Relaxed structures from a DFT study of the reaction Te (adatom) + P (top layer) → Te (top layer) + P (adatom) (an adatom's exchange into the top layer) on clean InP(110)

They can include metastable forms and reference structures, such as a clean host or a free molecule. Learned potentials proposed many of the starting structures, and made any amorphous part.

A slab (H12In30P30Te), relaxed in r2SCAN+rVV10 with the first 24 atoms held:
73
Lattice="12.4857 0 0 0 11.7716 0 0 0 25" pbc="T T F"
H 0 1.01 6
H 4.162 1.01 6
H 8.324 1.01 6
H 0 6.896 6
H 4.162 6.896 6
H 8.324 6.896 6
H 2.081 3.589 6.261
H 6.243 3.589 6.261
H 10.405 3.589 6.261
H 2.081 9.475 6.261
H 6.243 9.475 6.261
H 10.405 9.475 6.261
In 0 0 7.429
In 4.162 0 7.429
In 8.324 0 7.429
P 2.081 4.414 7.429
P 6.243 4.414 7.429
P 10.405 4.414 7.429
In 0 5.886 7.429
In 4.162 5.886 7.429
In 8.324 5.886 7.429
P 2.081 10.3 7.429
P 6.243 10.3 7.429
P 10.405 10.3 7.429
P 4.17 1.385 9.532
P 8.323 1.373 9.543
P 12.482 1.385 9.533
In 2.083 2.85 9.467
In 6.253 2.865 9.485
In 10.397 2.861 9.482
P 4.17 7.288 9.524
P 8.323 7.276 9.539
P 12.48 7.29 9.523
In 2.083 8.748 9.471
In 6.249 8.756 9.48
In 10.398 8.755 9.48
P 2.082 4.358 11.521
P 6.259 4.307 11.593
P 10.39 4.306 11.59
In 4.191 5.792 11.563
In 8.326 5.803 11.602
In 12.457 5.79 11.558
P 2.082 10.198 11.593
P 6.251 10.171 11.618
P 10.4 10.17 11.62
In 4.183 11.667 11.577
In 8.326 11.685 11.616
In 12.467 11.667 11.577
P 0.043 1.484 13.585
P 4.12 1.483 13.583
In 2.08 8.59 13.591
P 8.324 1.442 13.683
In 2.082 3.105 13.743
P 0 7.162 13.693
P 4.161 7.165 13.696
P 8.324 7.252 13.723
In 6.22 2.938 13.787
In 10.426 2.937 13.786
In 6.214 8.698 13.753
In 10.433 8.695 13.754
In 8.327 11.289 15.289
In 4.389 11.466 15.261
In 12.265 11.467 15.265
In 8.324 5.368 15.431
In 0.077 5.525 15.685
In 4.087 5.528 15.689
P 6.2 4.156 16.033
P 10.447 4.157 16.033
P 6.268 10.028 15.976
P 10.385 10.03 15.977
Te 2.083 10.063 16.087
P 2.077 3.635 16.205
P 2.081 5.682 17.202
